An aluminum atom occupying a magnesium lattice site in orthorhombic MgCuP (Pnma) (under the most favorable growth conditions for the defect) was studied in r2SCAN with HSE06 band edges (remark: further charges may be stable), where its defect formation energy of the +1 charge state for E_F at the valence band edge equals 1.06 eV and its defect formation energy of the 0 charge state for E_F at the valence band edge equals 1.55 eV.
Within r2SCAN+rVV10 with HSE06 band edges, a chromium atom occupying a germanium lattice site in monoclinic GeSeS (P21/c) (under the most favorable growth conditions for the defect) is found to have an energy of defect formation with the Fermi level at the gap centre of 1.50 eV.
C on As's site in K2GeAs2 (Ibam) was studied in r2SCAN+rVV10 with HSE06 band edges, where its zero-phonon energy for hole capture at a centre of charge -1 equals 0.87 eV, its reorganisation energy λ for hole capture by a centre of charge -1 equals 0.30 eV, its mean phonon energy E_ph for capture of a hole by the -1 charge state equals 32 meV, its lower bound on the Huang–Rhys factor S for hole capture in charge state -1 equals 9.4, its classical nonradiative hole-trapping barrier (defect charge -1 before capture) equals 0.26 eV and its luminescence band maximum for radiative capture of a hole by the defect with charge -1 equals 0.56 eV.
Within HSE06, the (001) facet of monoclinic gadolinium pyrosilicate (Gd2Si2O7) (P21/c) (O-terminated, with O and GdO2 beneath, from the bulk band edges) is found to have an ionization potential (IP) of 7.6 eV.
Within r2SCAN, the (10-11) facet of hexagonal niobium phosphide (NbP) (P-6m2) (P-terminated, with Nb beneath) is found to have a work function of 4.5 eV.
Within r2SCAN+rVV10 with HSE06 band edges, a barium-on-silver antisite defect in tetragonal BaAgTeF (P4/nmm) (under the most favorable growth conditions for the defect) is found to have a defect formation energy of the +1 charge state for E_F at the valence band edge of 2.08 eV.
A random alloy of Zr2.5La2.5Si4 (P41212) was studied in r2SCAN, where its formation enthalpy equals -0.7 eV atom⁻¹.
Within r2SCAN with HSE06 band edges, O vacancy in Al2HfO5 (Cmcm) (site 8f at 0 0.31 0.56) (remark: further charges may be stable) is found to have a zero-phonon energy for hole capture at a centre of charge 0 of 4.95 eV, a reorganisation energy λ for hole capture by a centre of charge 0 of 2.13 eV, a mean phonon energy E_ph for capture of a hole by the 0 charge state of 58 meV, a lower bound on the Huang–Rhys factor S for hole capture in charge state 0 of 36.3, a classical nonradiative hole-trapping barrier (defect charge 0 before capture) of 0.94 eV and a luminescence band maximum for radiative capture of a hole by the defect with charge 0 of 2.82 eV.
Within r2SCAN with HSE06 band edges, a tin atom occupying a bismuth lattice site in tetragonal YBi(PO4)2 (I-4m2) (remark: further charges may be stable) is found to have an emission FWHM at 300 K for electron capture in charge state 0 of 0.78 eV.
The (110) facet of orthorhombic Y5Ir2In4 (Pbam) (terminated by 2 In, with YIr beneath) was studied in r2SCAN, where its work function equals 3.9 eV.
Within r2SCAN with HSE06 band edges, a zirconium atom occupying an yttrium lattice site in orthorhombic strontium yttrium oxide (SrY2O4) (Cmcm) (remark: further charges may be stable) is found to have a PL FWHM (300 K, hole capture, initial charge 0) of 0.61 eV.
Within r2SCAN, the (110) surface of calciborite (CaB2O4) (Pccn) (ending in Ca over O) is found to have an average surface stress (f_xx + f_yy)/2 (positive in tension) of 0.5 N/m.
The (010) surface of Sn2H3CPO3Cl2 (P-1) (ending in H over H, HC and SnPOCl, from the bulk band edges) was studied in HSE06, where its ionization potential (IP) equals 6.2 eV.
Within r2SCAN, the (11-26) facet of rhombohedral dichromium triselenide (terminated by 3 Se, with Cr beneath) is found to have a sphere-integrated magnetic moment of the topmost chromium atoms of 2.89 μ_B.
The (010) surface of Cu2SnTe3 (Imm2) (ending in Te over Cu) was studied in r2SCAN+rVV10, where its Te surface-atom displacement along the outward normal, referenced to the slab center equals 0.10 Å.
Be on B's site next to C on N's site in BN (F-43m) was studied in HSE06 (remark: shallow levels aren't counted), where its highest stable charge state equals 0 e and its lowest stable charge state equals -2 e.
Within r2SCAN+rVV10, the (001) surface of Al2BiAs (I-42d) (ending in half a plane of Al over BiAs, from the bulk band edges) is found to have an E_vac − E_CBM of 4.0 eV.
Within r2SCAN+rVV10 with HSE06 band edges, an antimony-on-gallium antisite defect in orthorhombic ordered Ga0.2Al0.8Sb (Imm2) (under the most favorable growth conditions for the defect) is found to have an energy of defect formation with the Fermi level at the gap centre of 1.58 eV.
An indium atom occupying a tin lattice site paired with a sodium atom occupying a tin lattice site in tetragonal stannous oxide was studied in r2SCAN, where its E_b ((In_{Sn}-Na_{Sn})[2−] from In_{Sn}[−] + Na_{Sn}[−], energy cost of separating the pair) equals -0.08 eV.
Within HSE06, Si on C's site next to interstitial N in 4H-SiC (P63mc) (remark: Si_C–N_i(+3) can rearrange into a lower defect; Si_C–N_i can rearrange into a lower defect) is found to have a (+/3+) defect level above the top of the valence band of 0.92 eV and a (+/3+) defect level below the bottom of the conduction band of 2.22 eV.
The (010) surface of YVO4 (Cmcm) (ending in half a plane of Y over 2 O, from the bulk band edges) was studied in HSE06, where its ionization potential (IP) equals 7.9 eV.
Within r2SCAN, chlorine diffusing interstitially in anatase titania (q = +1) (remark: this method missed its lab check) is found to have an activation energy for migration in the (0 0 1) plane of 1.09 eV.
A hafnium atom occupying an erbium lattice site in tetragonal erbium orthophosphate (ErPO4) (I41/amd) was studied in r2SCAN with HSE06 band edges, where its PL FWHM (300 K, hole capture, initial charge 0) equals 0.70 eV.
Within HSE06, a silicon atom occupying a gallium lattice site paired with a missing gallium atom in CuAu-I ordered In0.5Ga0.5As (ordered alloy) (remark: Si_Ga–v_Ga(-2) can rearrange into a lower defect; Si_Ga–v_Ga can rearrange into a lower defect; v_Ga can rearrange into a lower defect) is found to have an E_b ((Si_{Ga}-v_{Ga})[2−] from Si_{Ga}[+] + v_{Ga}[3−], energy cost of separating the pair) of 0.88 eV.